Calculated properties

Cu2Mn3O8 (100) surface (space group C2/m, No. 12), Cu-terminated, with 2 O beneath, from the bulk band edges by r²SCAN+U => conduction band minimum below the vacuum level 5.57 eV
La4O4Se2S (space group Amm2), (010) surface, ending in 2 Se (out of La4O4Se2S) over La4O4Se2 (out of La4O4Se2S) and La4O4Se2S, from the bulk band edges by r²SCAN => ionization energy 5.76 eV
bixbyite indium sesquioxide (space group Ia-3, No. 206), oxygen vacancy by r²SCAN (remark: at or just beyond a band edge in HSE06) => (0/+1) CTL above the VBM 1.88 eV
KCu4S3 (space group P4/mmm), (102) surface, ending in Cu over Cu and S by r²SCAN => surface relaxation Δz of the outer Cu atoms (relative to the slab center, outward positive) -0.68 Å
wurtzite aluminum arsenide, self-trapped hole by r²SCAN (remark: no self-trapped carrier was found) => E_ST 0.00 eV
SnVO(PO4) (space group P-1, No. 2), (100) surface plane, O-terminated, with Sn beneath by r²SCAN+U => surface formation energy 0.46 J/m²
beta-silicon nitride (space group P6_3/m, No. 176), sodium on the silicon site by HSE => ZPL energy for electron capture by the -2 charge state 3.36 eV, structural relaxation energy after a defect of charge -2 captures an electron 1.18 eV, peak emission energy E_em for electron capture at charge -2 (if radiative) 2.18 eV, emission linewidth at room temperature for electron capture by the -2 charge state 0.77 eV
Gd3GaO6 (010) surface (space group Cmc2_1, No. 36), terminated by 2 O, with O and 3 Gd beneath by r²SCAN => μ_loc (topmost Gd atoms) 6.79 Bohr magnetons
YSc5N6 (space group C2/m), (10-1) surface, ending in YSc5N6 over YSc5N6 by r²SCAN => theoretical energy gap at the surface 0.38 eV
Pr2O3 (space group Ia-3), neutral Pr vacancy, site 24d at 0.28 0 0.25, Pr-rich by r²SCAN => formation energy before relaxation 14.86 eV, change in the non-4f part of the net moment 1 Bohr magnetons
LiCu2Si (100) surface (space group Fm-3m, No. 225), terminated by 2 Cu, with LiSi beneath and, on the other side, LiSi-terminated, with 2 Cu beneath by r²SCAN => γ_avg 1.45 J/m², mean tensile surface stress averaged over in-plane directions 1.5 N/m
tin(IV) sulfide (space group R-3m, No. 166), sulfur vacancy, 6c site (0, 0, 0.14), most favorable growth conditions for this defect by r²SCAN+rVV10 with HSE06 band edges (remark: further charges may be stable) => charge-state +2 formation energy (E_F at the VB maximum) -1.08 eV, charge-state +1 formation energy (E_F at the VB maximum) 0.23 eV, charge-state 0 formation energy (E_F at the VB maximum) 1.62 eV
B2 TaW, dilute Mn solute by r²SCAN (remark: it replaces W; with a chemical potential of -0.18 eV for the replaced atom) => solution enthalpy referenced to the pure solute element 0.17 eV
FeTiO3 (space group R-3c, No. 167), random alloy by r²SCAN+U => average magnitude of the local Fe spin moment (atomic spheres) 3.37 Bohr magnetons
rhombohedral boron monosulfide, chlorine on the sulfur site by HSE => (0/+1) CTL above the VBM 1.65 eV, (0/+1) CTL below the CBM 1.31 eV
CsNaMoO4·2H2O (001) surface (space group P2_12_12_1, No. 19), O-terminated, with O and H beneath, from the bulk band edges by HSE => conduction band minimum below the vacuum level 1.90 eV
CsSnSe3 (space group P-1, No. 2), iodine on the selenium site, Wyckoff position 2i (0.34, 0.21, 0.95), at the chemical potential limit that most favours the defect by r²SCAN+rVV10 with HSE06 band edges => charge-state +1 formation energy (E_F at the VB maximum) -0.06 eV, charge-state -1 formation energy (E_F at the VB maximum) 2.98 eV
ordered Mg0.125Zn0.875Se (space group F-43m, No. 216), fluorine on the selenium site, at (0.13, 0.13, 0.13) on a 16e lattice site by HSE => (-1/+1) CTL above the VBM 2.20 eV, (-1/+1) CTL below the CBM 0.29 eV
2H-MoS2 (space group P63/mmc), Ni on Mo's site by r²SCAN+rVV10 with HSE06 band edges (remark: The perfect crystal gains by a distortion that a defect or a carrier set off in another calculation, so it is probably unstable at 0 K, and these numbers are for the undistorted form) => ZPL energy for electron capture by the 0 charge state 0.82 eV, structural relaxation energy after a defect of charge 0 captures an electron 0.07 eV, peak emission energy E_em for electron capture at charge 0 (if radiative) 0.75 eV, emission linewidth at room temperature for electron capture by the 0 charge state 0.14 eV
tungstenite (tungsten disulphide) (space group P6_3/mmc, No. 194), fluorine on the sulfur site by HSE => emission linewidth at room temperature for electron capture by the +1 charge state 0.40 eV
Nd(NH2SO3)3·2H2O (010) surface (space group P-1, No. 2), terminated by 3 H, with NH2O, O, N, O, H, HSO, O, S, O and NHSO beneath, from the bulk band edges by HSE (remark: 4f levels left out) => ionization energy 8.08 eV
Sm3Tl5 (space group Cmcm), (111) surface, ending in Tl over Tl and Sm by r²SCAN => surface formation energy 0.79 J/m²
Y6Ag5Au (100) surface (space group Cmmm, No. 65), Y6Ag5Au-terminated, with Y6Ag5Au beneath by r²SCAN => surface formation energy 1.08 J/m²
ordered ZnTe0.5S0.5 (space group Cm, No. 8), antisite sulfur on the zinc sublattice, Wyck. 2a, frac. coords. 0.23 0 0.75, most defect-favoring growth limit by r²SCAN with HSE06 band edges => defect formation energy at mid-gap 2.78 eV